Computed values

Q: What does r2SCAN give for Sc2Ta5VRu8 [I4/mmm, no. 139]?
A: The crystal density is 12.38 g/cm³, the nearest-neighbor distance averaged over all atoms is 2.704 Å, the unit-cell parameter a is 6.297 Å, the length of lattice vector c is 12.54 Å, the average distance from V to its 8 nearest neighbors is 2.733 Å and the average distance from Ta to its 8 nearest neighbors is 2.718 Å.

Task: estimate the HSE06 result for Rb4I3BrF4 [Amm2, no. 38].
Answer: crystal density 3.975 g/cm³, nearest-neighbor distance averaged over all atoms 2.634 Å, unit-cell parameter a 5.923 Å, b 5.908 Å, length of lattice vector c 20.97 Å and average distance from I to its 2 nearest neighbors 2.599 Å

Task: estimate the r2SCAN result for La2Pt2NiPd7 [C2/m, no. 12].
Answer: crystal density 11.31 g/cm³, nearest-neighbor distance averaged over all atoms 2.679 Å, unit-cell parameter a 10.47 Å, b 8.873 Å, length of lattice vector c 5.273 Å and angle β between the conventional lattice vectors a and c 118.1 °

Q: What does HSE06 give for Ga4B2N4AsP [Cm, no. 8]?
A: The crystal density is 5.408 g/cm³, the nearest-neighbor distance averaged over all atoms is 1.793 Å, the unit-cell parameter a is 5.716 Å, the b is 9.322 Å, the length of lattice vector c is 5.716 Å and the angle β between the conventional lattice vectors a and c is 111.2 °.

Q: What does r2SCAN give for MgZnCdS2Se [Cc]?
A: The crystal density is 4.075 g/cm³, the nearest-neighbor distance averaged over all atoms is 2.412 Å, the unit-cell parameter a is 12.24 Å, the b is 7.006 Å, the length of lattice vector c is 6.562 Å and the angle β between the conventional lattice vectors a and c is 90.09 °.

Task: estimate the r2SCAN result for AgPd7Al [Imm2, no. 44].
Answer: crystal density 10.81 g/cm³, nearest-neighbor distance averaged over all atoms 2.712 Å, unit-cell parameter a 3.871 Å, b 8.343 Å, length of lattice vector c 8.372 Å and average distance from Pd to its 12 nearest neighbors 2.771 Å

Task: estimate the PBEsol result for ordered Mg0.5Zn1.5GeO4 [R-3m, no. 166].
Answer: crystal density 5.684 g/cm³, nearest-neighbor distance averaged over all atoms 1.875 Å, unit-cell parameter a 5.877 Å, length of lattice vector c 14.47 Å, average distance from Mg to its 6 nearest neighbors 2.073 Å and average distance from Zn to its 6 nearest neighbors 2.093 Å

Q: What does r2SCAN give for TiNb2Cu12 [I4/m, no. 87]?
A: The crystal density is 8.706 g/cm³, the nearest-neighbor distance averaged over all atoms is 2.490 Å, the unit-cell parameter a is 5.688 Å, the length of lattice vector c is 11.75 Å, the average distance from Nb to its 12 nearest neighbors is 2.643 Å and the average distance from Ti to its 12 nearest neighbors is 2.619 Å.

Task: estimate the r2SCAN result for ordered Cu2ZrTe2.5S0.5 [Cm, no. 8].
Answer: crystal density 6.249 g/cm³, nearest-neighbor distance averaged over all atoms 2.540 Å, unit-cell parameter a 20.09 Å, b 4.052 Å, length of lattice vector c 7.310 Å and angle β between the conventional lattice vectors a and c 98.75 °

Q: What does r2SCAN give for HfAu5Zn4 [P4/mmm, no. 123]?
A: The crystal density is 14.49 g/cm³, the nearest-neighbor distance averaged over all atoms is 2.750 Å and the average distance from Hf to its 14 nearest neighbors is 3.061 Å.

Q: What does HSE06 give for Pb2Zr3O8 [C2/m, no. 12]?
A: The crystal density is 6.373 g/cm³, the nearest-neighbor distance averaged over all atoms is 2.119 Å, the unit-cell parameter a is 12.68 Å, the b is 6.448 Å, the length of lattice vector c is 5.542 Å and the angle β between the conventional lattice vectors a and c is 110.2 °.

Task: estimate the r2SCAN result for Cu2GeSTeSe [P1, no. 1].
Answer: crystal density 5.490 g/cm³, nearest-neighbor distance averaged over all atoms 2.355 Å, average distance from Se to its 4 nearest neighbors 2.407 Å and average distance from Te to its 4 nearest neighbors 2.558 Å

Task: estimate the r2SCAN result for InAg3Ga4S8 [P4/m, no. 83].
Answer: crystal density 4.793 g/cm³, nearest-neighbor distance averaged over all atoms 2.418 Å, unit-cell parameter a 7.468 Å, length of lattice vector c 6.049 Å, average distance from In to its 6 nearest neighbors 2.987 Å and average distance from Ag to its 6 nearest neighbors 2.834 Å

Q: What does r2SCAN give for NiPt7Sn8 [P-3m1, no. 164]?
A: The crystal density is 12.37 g/cm³, the nearest-neighbor distance averaged over all atoms is 2.696 Å, the unit-cell parameter a is 8.226 Å, the length of lattice vector c is 5.439 Å, the average distance from Pt to its 8 nearest neighbors is 2.740 Å and the average distance from Ni to its 8 nearest neighbors is 2.680 Å.

Task: estimate the HSE06 result for Al2SnSe [I-42d, no. 122].
Answer: crystal density 3.892 g/cm³, nearest-neighbor distance averaged over all atoms 2.577 Å, unit-cell parameter a 5.963 Å, length of lattice vector c 12.08 Å and average distance from Sn to its 4 nearest neighbors 2.626 Å

Task: estimate the r2SCAN result for ordered In1.5Ga0.5Al2N3P [Cm, no. 8].
Answer: crystal density 4.793 g/cm³, nearest-neighbor distance averaged over all atoms 2.026 Å, unit-cell parameter a 11.86 Å, b 6.996 Å, length of lattice vector c 6.769 Å and angle β between the conventional lattice vectors a and c 124.5 °